Computed values

DFT-HSE06 run on hexagonal GaSrSiH (P6₃mc, No. 186) finished: calculated smallest valence-to-conduction band separation at the same k-point = 1.07 eV
DFT-r2SCAN run on Cs2Ba(O2)2 (Fddd) finished: calculated smallest valence-to-conduction band separation at the same k-point = 2.26 eV
DFT-HSE06 run on RbSrAs (P4/nmm) finished: calculated smallest valence-to-conduction band separation at the same k-point = 1.62 eV
DFT-r2SCAN run on triclinic CrBe₂F₆ (P1̄, No. 2) finished: calculated smallest valence-to-conduction band separation at the same k-point = 3.10 eV
DFT-r2SCAN run on double perovskite barium magnesium tungstate finished: calculated smallest valence-to-conduction band separation at the same k-point = 3.38 eV
DFT-r2SCAN run on orthorhombic TlNaRb₄O₄ (P2₁2₁2, No. 18) finished: calculated smallest valence-to-conduction band separation at the same k-point = 1.88 eV
DFT-HSE06 run on monoclinic MoCa₂SrO₆ (P2₁/c, No. 14) finished: calculated smallest valence-to-conduction band separation at the same k-point = 4.00 eV
DFT-HSE06 run on rhombohedral Ac₂PbCs₂S₅ (R3m, No. 160) finished: calculated smallest valence-to-conduction band separation at the same k-point = 2.37 eV